Simulation summary

Si(100)-(2×1) passivated with one Cl per dimer atom (two per dimer), etch step (*Si)SiCl3 → *SiCl + SiCl2(g) (SiCl2 leaving; once the site has reacted with 2 Cl2; Ge in place of one of the site's Si neighbours), 1.18 nm² cell
functional: rev-vdW-DF2//r2SCAN+rVV10
remark: r2SCAN+rVV10 missed its lab check on barriers; includes the strain of a crowded layer
activation barrier: 0.74 eV
reverse activation energy from the adsorbed products: 0.31 eV
largest cumulative energy rise from any state to a later one on the reaction and desorption pathway: 0.74 eV

SiO2 (amorphous, dried, strained exposed Si, 1.4 free OH/nm²), reaction aniline → NHPh* + H* (by N-H scission, opening one of the surface's Si-O bonds), 1.45 nm² cell
functional: r2SCAN+rVV10
remark: this method missed its lab check on barriers; one patch of a glass that a learned potential made; the slab has a lower form
reaction barrier from the adsorbed state: 0.67 eV
transition-state level, with the zero of energy at the separated reactants: -1.11 eV